{"compound": "HfZrO4", "space_group": "Pc", "system": "tungsten-for-hafnium substitution (W_Hf), spin state with total moment 2 μB for defect charge -2 and 1 μB for defect charge -3", "method": "DD-r2SCAN", "remark": "one charge is never the lowest (negative U); the host also self-traps holes; such values missed their lab check", "emission width at 0 K (hole capture at charge -3) [eV]": 0.41}
{"compound": "InGaZnO4", "space_group": "P2/m", "system": "sulfur-for-oxygen substitution (S_O), ordered-cation cell, O site, neighbours 1 Ga + 3 In, d_avg = 2.15 Å, M = 1 μB (q = +1), M = 0 μB (q = 0), metastable at q = +1", "method": "DD-r2SCAN", "remark": "one charge is never the lowest (negative U); such values missed their lab check", "emission width at 0 K (electron capture at charge +1) [eV]": 0.51}